First-principles data

MgCdZn2O4 in P1; mBJ; conduction-band effective mass: 0.38 m_e